First-principles data

D019 Fe3Ga (space group P63/mmc), Pt substituting for Fe, 5.56% Pt | HISS | electronic DOS in a window of about ±0.4 eV centered on the Fermi energy: 0.250 states/eV per atom | spin polarization ratio near the Fermi energy: -7.38 % | total spin moment ms of the cell: 50.98 μB | maximum atom-resolved spin moment: 3.239 μB
ZrFeNi2Pd2 (space group Imm2) | EAM (force field) | Γ-point frequency of the computational cell's topmost phonon branch: 379.6 cm⁻¹
MnTa(110) surface (space group #221), 6.4 Å film | MACE-MPA-0 (machine-learned potential) | surface energy: 2.54 J m-2
AuY2Mg(110) surface (space group #123), 10.4 Å film | r2SCAN+D3(BJ)-ATM | surface energy: 1.19 J m-2
MgC5P2H16O9Cl2 (space group #2) | r2SCAN+D3(BJ) | a: 7.298 Å | length of lattice vector b: 8.261 Å | unit-cell parameter c: 11.71 Å
GaInAsSb(11-20) surface (space group #156), 4.3 Å film | optB88-vdW | E_vac − E_VBM: 5.23 eV
Mg3Y3Au2Cu (space group P-62m) | HSE | calculated VBM–CBM gap: 0.00 eV
Cu2Mg5Ca (space group #71) | HSEsol | volume per atom: 21.5 Å3/atom
RhIr2Nb (space group #123), Ir_Nb^× center, 32-atom cell | mBEEF | electronic DOS in a window of about ±0.4 eV centered on the Fermi energy: 0.620 states/eV per atom
Cu2LiSi(110) surface (space group #225), 6.0 Å film | r²SCAN | E_vac − EF: 4.27 eV
Ga3In4BSb8 (space group #156) | PET-OMAD-S (machine-learned potential) | Hill-averaged shear modulus GH: 21.31 GPa | VRH-averaged elastic modulus E: 55.52 GPa | second-order elastic constant C11: 73.39 GPa | second-order elastic constant C12: 35.05 GPa | second-order elastic constant C13: 26.86 GPa | second-order elastic constant C33: 99.33 GPa
Mg6InAl (space group P4/mmm) | WC | electronic DOS in a window of about ±0.4 eV centered on the Fermi energy: 0.420 states/eV per atom
LaK2RbBr6 (space group #146), Y_La center, 1 in 4 | r²SCAN | a: 8.183 Å | unit-cell parameter c: 21.34 Å | average nearest-neighbor distance at the 6-coordinate dopant site: 2.815 Å | ΔV_atom/V_atom: -1.207 %
Hg3SSe2(100) surface (space group #36), 19.2 Å film | r²SCAN | conduction band minimum below the vacuum level: 5.17 eV
InAu2Th(110) surface (space group #225), 5.0 Å film | r²SCAN | E_vac − EF: 3.79 eV
SnCaO3 (space group #62) | HISS+SOC | calculated smallest direct gap: 5.261 eV
Al2MoNb3C2 (space group #156), Ta_Nb center (site 1 of 3), 1 in 12 | rev-vdW-DF2 | electronic DOS in a window of about ±0.4 eV centered on the Fermi energy: 0.398 states/eV per atom
Co4Cr(001) surface (space group #87), 3.4 Å film | GGA-PBEsol (remark: doubtful: the cells may be in different spin or electronic states, so their differences needn't come from the stated change) | surface energy: 3.41 J m-2
CoPt6Ni5 (space group P4/mmm), neutral Pt-on-Ni antisite (site 2 of 3), 48-atom cell | GGA-PBEsol | electronic DOS in a window of about ±0.4 eV centered on the Fermi energy: 1.411 states/eV per atom | spin polarization ratio near the Fermi energy: -38.81 % | total spin moment ms of the cell: 29.49 μB | maximum atom-resolved spin moment: 1.962 μB
GaZn4Au (space group #123) | PET-OMat-S (machine-learned potential) (remark: without LO-TO splitting) | highest optical phonon frequency at Γ: 203 cm⁻¹
AlGa2 (space group #123), In_Ga center, 1 in 36 | r²SCAN | substitution energy E_sub: 0.22 eV
Ni4Zr12Si11Ge (space group #1) | r²SCAN | a: 5.299 Å | length of lattice vector b: 7.603 Å | unit-cell parameter c: 12.34 Å
Ru2ZrBa3O9 (space group #194) | HSE | electronic DOS in a window of about ±0.4 eV centered on the Fermi energy: 0.326 states/eV per atom
NiMg3O4 (space group #65) | HSE | volume per atom: 9.2 Å3/atom
GaScCa (space group #129), N_i^× center, 24-atom cell | vdW-DF-cx | electronic DOS in a window of about ±0.4 eV centered on the Fermi energy: 0.700 states/eV per atom
Ge4SeSTe2, sheet | r²SCAN (remark: doubtful) | conduction band minimum below the vacuum level: 3.53 eV
V3SrO7 (space group #59), P_O center (2-fold site), 1 in 28 | N12 | total spin moment ms of the cell: 11 μB | maximum atom-resolved spin moment: 0.974 μB
AgScCaSrTe4 (space group #10) | r²SCAN | Debye temperature ΘD from the average sound velocity: 213.6 K
NbHf5C3 (space group #157) | r²SCAN | electronic DOS in a window of about ±0.4 eV centered on the Fermi energy: 0.667 states/eV per atom | Γ-point frequency of the computational cell's topmost phonon branch: 616.2 cm⁻¹ | mixing energy relative to Nb2C and Hf2C in the P-3m1 structure: 11.43 meV atom⁻¹
cotunnite PbCl2(001) surface (space group #62), 10.0 Å film | GGA-PBEsol | surface energy: 0.31 J m-2
Ga2InBAs4(11-20) surface (space group #160), 9.8 Å film | r2SCAN+D3(BJ) | E_vac − E_VBM: 4.91 eV
FeSi-type AlPd, Na_Pd center, 1 in 16 | TM | electronic DOS in a window of about ±0.4 eV centered on the Fermi energy: 0.252 states/eV per atom